Simulation summary

We ran HSE06 on a carbon-for-oxygen substitution adjacent to a carbon-for-oxygen substitution in ordered Hf₀.₅Zr₀.₅O₂ (Pc) (polar orthorhombic phase, Hf and Zr in alternate (001) planes, charge -1, spin 1/2, on the O site with 2 Hf and 2 Zr at a mean 2.19 Å and the O site with 2 Hf and 2 Zr at a mean 2.19 Å, about C1 symmetry, nucleus: Zr with 6 O at 2.04 to 2.76 Å and 2 C at 2.17 to 2.21 Å, 2.21 Å from the atom with the most spin) (remark: hardly checked against measurements for such a metal; this charge is never the stable one; the isotropic part is numerically unsure by about 3 MHz; the isotropic part lacks core polarization) and found that its ⁹¹Zr hyperfine interaction tensor eigenvalue closest to zero is 8.61 MHz, its ⁹¹Zr hyperfine interaction tensor eigenvalue of second-largest magnitude is 9.60 MHz and its ⁹¹Zr principal hyperfine coupling constant of largest magnitude is 12.2 MHz.
When an indium-for-zirconium substitution in baddeleyite (zirconium oxide) (charge 0, spin 1/2, about C1 symmetry, nucleus: Zr with 7 O at 2.09 to 2.20 Å, 2.09 Å from the atom with the most spin) is calculated with HSE06 (remark: a lower, rearranged state exists; the isotropic part is numerically unsure by about 3 MHz; the isotropic part lacks core polarization), the ⁹¹Zr hyperfine interaction tensor eigenvalue closest to zero is 11.4 MHz, the ⁹¹Zr hyperfine interaction tensor eigenvalue of second-largest magnitude is 12.9 MHz and the ⁹¹Zr principal hyperfine coupling constant of largest magnitude is 13.7 MHz.